{"compound": "amorphous-phase InGaZnO4", "system": "O atom (bonded to 2 In, 1 Ga and 1 Zn; 2.80 Å from the defect) at an O vacancy holding one H (charge +1; as H on metal; the missing O was bonded to 1 In, 2 Ga and 1 Zn; nearest metals Ga at 1.8 Å, Zn at 2.1 Å, In at 2.3 Å, Ga at 2.3 Å and Ga at 3.4 Å)", "method": "r2SCAN meta-GGA", "remark": "not checked against measurements; a learned potential made the glass; without the cell's charged background, about 0.2 eV higher per unit of positive charge; with the core hole its sign may differ", "O 1s BE shift (initial state only) vs. mean O BE of the defect-free film [eV]": 0.40, "initial-state O 1s core-level shift (CLS) from the same atom's binding energy in the pristine structure [eV]": 0.24}